We ran PBEsol on a slab model of the (110) surface of intermetallic MgZrNi2 (≈9 Å thick, Mg → Zn substitution at the outermost Mg sites) and found that its density of states within about 0.2 eV of the Fermi level is 0.717 states/eV per atom. When the (110) surface of Zr3Au2In [P4/mmm] (8.7 Å film) is calculated with r2SCAN+SOC, the density of states within about 0.2 eV of the Fermi level is 1.020 states/eV per atom. We ran HSE06 on D0a NbPt3(100) surface (d_slab = 6.8 Å) and found that its density of states within about 0.2 eV of the Fermi level is 0.291 states/eV per atom. We ran HSE06 on the (10-10) face of hexagonal rhodium aluminum germanide (RhAl6Ge2) [P-62m] (d_slab = 17.5 Å) and found that its density of states within about 0.2 eV of the Fermi level is 0.187 states/eV per atom. When tetragonal intermetallic LaPd5Ag2(100) surface [I4/mmm] (d_slab = 10.4 Å) is calculated with HSE06 (remark: doubtful), the density of states within about 0.2 eV of the Fermi level is 0.195 states/eV per atom. When tetragonal intermetallic Co3Pt2Al(101) surface [P4/mmm] (d_slab = 10.4 Å) is calculated with r2SCAN, the density of states within about 0.2 eV of the Fermi level is 0.679 states/eV per atom, the spin polarisation near the Fermi level is -48.39 % and the largest spin moment on one atom is 2.265 μB. When the (10-10) surface of Ti2CuAl3 [P63/mmc] (13.3 Å film) is calculated with r2SCAN+D3(BJ), the density of states within about 0.2 eV of the Fermi level is 0.548 states/eV per atom, the spin polarisation near the Fermi level is -26.22 % and the largest spin moment on one atom is 0.866 μB. When tetragonal TiSiSb(100) surface [P4/nmm] (d_slab = 7.2 Å) is calculated with r2SCAN+D3(BJ)-ATM, the density of states within about 0.2 eV of the Fermi level is 0.641 states/eV per atom. When trigonal intermetallic Rh2CoAl(11-20) surface [P3m1] (d_slab = 4.0 Å) is calculated with r2SCAN, the density of states within about 0.2 eV of the Fermi level is 0.853 states/eV per atom, the spin polarisation near the Fermi level is -22.11 % and the largest spin moment on one atom is 2.054 μB. We ran HSE06 on tetragonal intermetallic IrRh2Zn(100) surface [I-4m2] (d_slab = 5.7 Å) and found that its density of states within about 0.2 eV of the Fermi level is 0.658 states/eV per atom. When a slab model of the (100) surface of YCo2BGe (thickness t ≈ 7 Å (ordered-cell indices), Ni substitution at the outermost Co sites) is calculated with HSE12, the density of states within about 0.2 eV of the Fermi level is 0.280 states/eV per atom. We ran PBEsol on a slab model of the (10-10) surface of intermetallic Ti3In (≈10 Å thick, In → Al substitution at the outermost In sites) and found that its density of states within about 0.2 eV of the Fermi level is 1.478 states/eV per atom, its spin polarisation near the Fermi level is 4.72 % and its largest spin moment on one atom is 0.514 μB. We ran LDA on hexagonal intermetallic Y2RuIn3(10-10) surface [P63/mmc] (d_slab = 5.0 Å) and found that its density of states within about 0.2 eV of the Fermi level is 0.812 states/eV per atom. When tetragonal intermetallic Fe2Ir3Zn(101) surface [P4/mmm] (d_slab = 10.4 Å) is calculated with LDA, the density of states within about 0.2 eV of the Fermi level is 1.075 states/eV per atom, the spin polarisation near the Fermi level is -2.82 % and the largest spin moment on one atom is 2.896 μB. We ran HSE06 on orthorhombic intermetallic Nb5Cr(010) surface [Cmmm] (d_slab = 20.0 Å) and found that its density of states within about 0.2 eV of the Fermi level is 0.959 states/eV per atom. When tetragonal barium scandium phosphide (BaScP) [P4/nmm] is calculated with r2SCAN, the density of states within about 0.2 eV of the Fermi level is 0.817 states/eV per atom.